First-principles data

HSE06 hybrid DFT run on CuAu-ordered GaAlAs2 (P-4m2), Ge on Al's site, an ordered alloy finished: distance from the Ge atom to its nearest neighbour, As (charge +1) = 2.45 Å, displacement of the Ge atom from the lattice site (charge +1) = 0.01 Å